{"formula": "clean Mo(110) surface versus an a-SiO₂ surface with 4.1 OH groups per nm²", "case": "initial uptake of bis(tert-butylimido)bis(dimethylamido)molybdenum after the inhibitor butanal (100 Pa; a layer with a one-molecule gap in each cell wherever it stays), partial pressure of the precursor: 10 Pa", "xc": "transition-state theory on r2SCAN+rVV10 (no better than guessing on published processes)", "remark": "this method missed its lab check on sticking probabilities; first steps on ideal surfaces, not a film's selectivity; one patch of a glass that a learned potential made; the slab has a lower form; this approach missed its lab check on selectivity; uptake on Mo(110) may be too low; uptake on SiO2 may be too high", "log10 of the uptake selectivity for Mo(110) over SiO₂ (ratio of rates) at 150 °C": -65.5, "log10 of the uptake selectivity for Mo(110) over SiO₂ (ratio of rates) at 250 °C": -55.1, "log10 of the uptake selectivity for Mo(110) over SiO₂ (ratio of rates) at 350 °C": -48.1}